Computed values

gas-phase reaction e + TiClI → TiCl + I⁺ + 2e / r²SCAN-D4//ωB97X-D3(BJ) (remark: not checked against measurements; includes a large, rough spin-orbit shift) / minimum energy thermochemically required for the reaction at 0 K 13.95 eV
pristine (100) surface of TiN, reaction [C5H7O2]* + Ru(chd)(CO)3 → [C5H7O2]Ru(chd)(CO)2* + CO (Ru(chd)(CO)3 = tricarbonyl(1,3-cyclohexadiene)ruthenium) at a full inhibitor layer of acetylacetone (enol) (bound by Hacac → C5H7O2* + ½ H2; 3.4 per nm²), 1.78 nm² supercell, gas pressure 10 Pa / transition-state theory on optB88-vdW//r²SCAN+rVV10 (remark: not checked against measurements; a structure isn't fully relaxed; from a constrained structure, not a true saddle; its electronic state is in doubt; with estimated vibrations) / log10 of the rate constant from the adsorbed state in s⁻¹ at 250 °C -42.5
HfZrO$_4$ (Pc), Zr vacancy, total magnetic moment 0 μB for q = 0 and 1 μB for q = -1 / HISS (remark: the same atoms are lower as another defect; a lower electronic state was found; one vibration describes it poorly; such values missed their lab check) / S (q = 0, from the q = -1 geometry) 34 / effective phonon frequency ħΩ for charge state 0 in the 0/-1 configuration coordinate diagram 92 meV / effective phonon frequency ħΩ for charge state -1 in the 0/-1 configuration coordinate diagram 33 meV
CO2 adsorbed on Mo(110), with half a layer of O in threefold hollows (2×1), coverage 0.89 per nm², intact / r²SCAN+rVV10 / surface distortion energy 0.58 eV / adsorbate deformation energy 3.54 eV / interaction energy between the distorted adsorbate and distorted surface -4.68 eV / E$_{ads}$,nl (nonlocal dispersion part of the adsorption energy) -0.31 eV / adsorption-induced change in zero-point energy 0.00 eV / maximum adsorbate vibrational wavenumber (harmonic approximation) 1433 cm⁻¹
6-layer stack of BN in Ab Bc Ab Bc Ab Bc stacking, stacking order: bottom → top, anions: uppercase / r²SCAN+rVV10 (remark: not checked against measurements) / V_2 − V_1 (mean electrostatic potential at each layer's atoms, layers numbered from the bottom) 139.4 mV / transferred electron density Δn from layer 1 (lower) to layer 2 (upper) -3.30 ×10¹² cm⁻² / V_3 − V_2 (mean electrostatic potential at each layer's atoms, layers numbered from the bottom) -114.3 mV / transferred electron density Δn from layer 2 (lower) to layer 3 (upper) 3.27 ×10¹² cm⁻² / V_4 − V_3 (mean electrostatic potential at each layer's atoms, layers numbered from the bottom) 117.0 mV / transferred electron density Δn from layer 3 (lower) to layer 4 (upper) -3.30 ×10¹² cm⁻²
product complex (PC) for the ligand exchange SiH$_2$Cl$_2$(g) + Al(C$_2$H$_5$)$_3$(g) → SiHCl$_2$CH$_2$CH$_3$(g) + AlH(C$_2$H$_5$)$_2$(g), in the singlet electronic state / ωB97M-V//ωB97X-D3(BJ) (remark: not checked against measurements) / enthalpy relative to the separated reactants at 298 K -65.1 kJ/mol
the gas-phase dissociation Fe(CO)4(OH2) → Fe(CO)4 + H2O / r²SCAN-D4//ωB97X-D3(BJ) (remark: not checked against measurements; the double hybrid and the other functionals disagree; a ground state's spin is unsure) / bond dissociation energy (BDE) at 0 K 0.50 eV
diamond cubic Si (Fd-3m), interstitial Cd, net spin 0 μB at charge +2 and 1 μB at charge +1 / hybrid DFT (HSE06) (remark: one charge is never the lowest (negative U)) / configuration-coordinate difference ΔQ between the q = +2 and q = +1 equilibrium geometries 0.30 amu^½ Å / maximum atomic displacement between charge states +2 and +1 0.01 Å
bixbyite In2O3 (Ia-3), Zn on In's site next to interstitial H, charge 0, on the In site with 6 O at 2.13 to 2.23 Å, atom: Zn with 6 O at 2.06 to 2.38 Å, part of the defect / HSE06 ΔSCF on r²SCAN geometries (remark: such values missed their lab check, which had only other elements) / ΔE$_B$(Zn 2p) relative to Zn_In (q = -1) 0.75 eV
gaseous MoCl4I, name: tetrachloroiodomolybdenum / ωB97M-V//ωB97X-D3(BJ) (remark: not checked against measurements) / EA (adiabatic) 4.42 eV
gas-phase reaction Sc(NMe2)3 → ScH(NMe2)2 + MeN=CH2 / ωB97M(2)//PBE0-D3(BJ) (remark: not checked against measurements; the saddle lies below the separated products) / one-step activation enthalpy at 298 K 112.2 kJ/mol
rutile TiO$_2$ codoped with 1 Al_Ti and 1 Ta_Ti per 8 f.u., (001) epilayer, 0% biaxial strain, most stable atomic arrangement identified, sp. gr. Cm, ideal rutile crystal axes chosen so that a ≤ b / DFT (LDA) (remark: the same calculation in r2SCAN+rVV10 missed its lab check; the cell is polar, so this may be a frozen ferroelectric's response; r2SCAN+rVV10 missed a lab check of how strain shifts anatase's soft mode; undoped rutile TiO2 comes out much too soft) / wavenumber of the soft transverse optical phonon polarised along a 115 cm⁻¹ / soft-mode frequency ω$_s$ in the b direction 115 cm⁻¹ / c-axis soft-mode frequency 115 cm⁻¹ / soft-mode fraction of the ionic dielectric constant along a 0.31 / proportion of the ionic dielectric response along b arising from the soft phonon 0.31 / c-axis soft-mode contribution normalized to the c-axis ionic dielectric constant 0.10
gas-phase reaction IrF5 → IrF4 + F / r²SCAN-D4//PBE0-D3(BJ) (remark: not checked against measurements) / reaction enthalpy at 298 K 199.6 kJ/mol
a-SiO$_2$ with a surface OH coverage of 4.1 per nm², reaction O-H* + AlMe2(OiPr) → O-AlMe2* + iPrOH (AlMe2(OiPr) = isopropoxodimethylaluminium) at a full inhibitor layer of (dimethylamino)trimethylsilane (bound by SiMe3(NMe2) + H* → SiC3H9* + C2H7N; 2.8 per nm²), less one molecule per cell,, 1.45 nm² supercell, gas pressure 10 Pa / transition-state theory on rev-vdW-DF2//r²SCAN+rVV10 (remark: not checked against measurements; from a constrained structure, not a true saddle; one patch of a glass that a learned potential made; the slab has a lower form; the true top may be higher; with estimated vibrations) / activation energy for reaction out of the adsorbed state from the Arrhenius equation at 250 °C 0.42 eV / log10 of the rate constant from the adsorbed state in s⁻¹ at 250 °C 9.0 / base-10 logarithm of the reverse rate coefficient in s⁻¹ at 250 °C 6.1 / base-10 logarithm of the reactive sticking coefficient, 250 °C -2.5
free-standing pentagonal PdSe$_2$ ML with Se on one Pd site / rev-vdW-DF2 (remark: such values missed their lab check) / trap level E$_t$ − E$_v$ (0/+1) -0.33 eV / trap depth E$_c$ − E$_t$ (0/+1) 1.72 eV / (+1/0) charge transition level relative to the vacuum level -5.93 eV / trap level E$_t$ − E$_v$ (−1/0) 1.77 eV / trap depth E$_c$ − E$_t$ (−1/0) -0.38 eV / (0/-1) charge transition level relative to the vacuum level -3.83 eV
extra Ba atom in organosilicate glass (SiCOH) whose bridges are one-quarter CH$_2$, charge state q = +2, arithmetic mean over cells / r²SCAN+rVV10 on r²SCAN geometries (remark: not checked against measurements; the glass is a bond-switching model) / diffusion barrier for 10 Å of travel starting at the global-minimum site 1.62 eV
Co impurity at the fcc-Cu Σ13(320)[001] STGB, one solute per 0.69 nm² of boundary area / RPBE (remark: only its sign in r2SCAN was checked against measurements) / effect of solute on work of separation, per solute atom, Rice-Wang (positive = cohesion-enhancing, negative = embrittling), without solute rearrangement to other surface sites 0.30 eV
NiSi$_2$ (fluorite, C1), Σ11 (113)[1-10] symmetric tilt GB, S on Si site, one solute per 0.72 nm² of boundary area / RPBE (remark: not checked against measurements) / Rice-Wang change in cleavage work per impurity atom (negative when embrittling), impurity at its minimum-energy site on either cleaved surface -0.67 eV
C (Fd-3m), interstitial Pt / hybrid DFT (HSE06) / minimum Pt–C interatomic distance in charge state +2 1.81 Å / minimum Pt–C interatomic distance in charge state +1 1.81 Å / minimum Pt–C interatomic distance in charge state 0 1.80 Å / minimum Pt–C interatomic distance in charge state -1 1.83 Å / minimum Pt–C interatomic distance in charge state -2 1.83 Å
OH on an otherwise clean Ir(111) surface, coverage 0.98 × 10¹⁴ cm⁻², molecular state / r²SCAN+rVV10 (remark: this method missed its lab check) / adsorption energy E$_{ads}$ (negative = exothermic) -2.71 eV
gaseous Ga(EtCp)Me⁻, singlet, rearranged, anion of: (ethylcyclopentadienyl)(methyl)gallium / ωB97X-D3(BJ) / zero-point vibrational energy (ZPVE) 4.687 eV
amorphous-phase TiO$_2$, one He atom, at the minimum-energy site of one simulation cell, centre 2.58 Å from the closest atom of the guest-free glass, closest contact He···O = 2.62 Å / r²SCAN on r²SCAN+rVV10 geometries (remark: not checked against measurements; a learned potential made the glass) / solution energy (relative to the free gas, negative if bound) 0.08 eV
reaction Ru(PhEt)* → Ru(cyclo[C(CHCH3)CHCHCHCHCH])* + H* on Ru(0001), PhEt: ethylbenzene / r²SCAN+rVV10//rev-vdW-DF2 (remark: this method puts whole depositions too far uphill) / reaction energy for separately adsorbed reactants and products -0.71 eV
gaseous XeF2, name: xenon difluoride / ωB97X-D3(BJ) / zero-point vibrational energy (ZPVE) 0.097 eV